Computed values

crystal & symmetry & method & result \\
\hline
La4N2O2Se & R3m & r2SCAN & ε∞ 6.50; lowest zone-centre optical mode frequency 54 1/cm; ω_max(Γ) with LO–TO splitting 495 1/cm \\
Ba3Sc2O5Te & P4/mmm & r²SCAN with independent particles and G0W0's gap, at long wavelengths & zero-frequency birefringence at the independent-particle level 0.043; zero-frequency IPA refractive index n(0) 2.12 \\